First-principles data

formula; symmetry; case; functional; remark; result
NH₄At; P4̄3m, No. 215; (110) surface, 15.4 Å film; SG4; -; ionization energy 4.78 eV
Sc4TeSe; Cmcm; -; r²SCAN; -; "theoretical density 5.062 g/cm^3; mean nearest-neighbour (NN) spacing 2.852 angstrom; cell length a 5.657 angstrom; cell parameter along the b axis 15.79 angstrom; c 5.677 angstrom; Te–neighbour distance averaged over the 9 closest atoms 2.934 angstrom"
InAl3As3Sb; Cm; (010) surface, 6.3 Å film; HSE; -; computed Eg (direct) 0.947 eV
La₄GeTe₃; Cmmm, No. 65; -; r²SCAN+SOC; -; density of states N(E) averaged over approximately EF ± 0.4 eV 0.450 states/eV per atom
NiRuLaAs₂; P4/nmm, No. 129; -; DFT-LDA; doubtful: it includes the strain energy of another functional's geometry; heat of formation -0.87 eV per atom
NiCoRu₂Ge₄; Cm, No. 8; -; GGA-PBEsol; without LO-TO splitting; highest Γ-point phonon frequency 307 cm^-1
Ge₃Si₃N₈; P3, No. 143; neutral nitrogen vacancy (site 6 of 8), 28-atom cell, from the pure elements; GGA-PBEsol; -; defect formation energy 5.86 eV
NiSrSiN; P4/nmm, No. 129; -; GGA-PBEsol; -; mean atomic volume 15.2 Å³ per atom
Zr3O; R-3c; -; BEEF-vdW; -; density of states N(E) averaged over approximately EF ± 0.4 eV 0.621 states/eV per atom
molybdenum ditelluride; -; ultrathin sheet; r²SCAN; -; ionization energy 5.05 eV
NbPd2; Immm; In substituting for Pd, 1 in 18; PET-OMAD-S (machine-learned potential); -; substitution energy 0.58 eV
CdZn₃Y₂Mg; Cm, No. 8; -; GGA-PBEsol; -; bulk modulus 68 GPa
calcium zirconium oxide; Cmcm, No. 63; (010) surface, 10.3 Å film; HISS; -; computed Eg (direct) 3.338 eV
In₆Pd₅; C2/m, No. 12; substitutional gold on the palladium site (site 3 of 3), 1 in 15; HSE; -; density of states N(E) averaged over approximately EF ± 0.4 eV 0.262 states/eV per atom
Al₃NiCo₂; P3m1, No. 156; -; r²SCAN; -; net magnetization 0.49 μB per atom
AlIn₂NAs₂; P3m1, No. 156; (112̄0) surface, 3.9 Å film; r²SCAN; -; ionization energy 5.60 eV